DFT results

r²SCAN+rVV10 gives wurtzite-structure AlN alloyed with Y at 16.7% cation-site occupancy, Y atoms filling entire columns along c (no external stress, supercell composition Al₄₀Y₈N₄₈) a mean Born effective charge of Al (perpendicular to c) of 2.58 e, a mean Born effective charge of Al (along c) of 2.62 e, a mean Born effective charge of Y (perpendicular to c) of 3.30 e, a mean Born effective charge of Y (along c) of 3.48 e, a mean Born effective charge of N (perpendicular to c) of -2.70 e and a mean Born effective charge of N (along c) of -2.77 e.